Calculated properties

ilmenite magnesium metastannate, (11-20) face, slab thickness = 5.2 Å
functional: LDA
mean nearest-neighbour (NN) spacing: 1.987 angstrom
geometric slab thickness excluding atomic radii: 4.334 angstrom
min. internuclear distance: 1.964 angstrom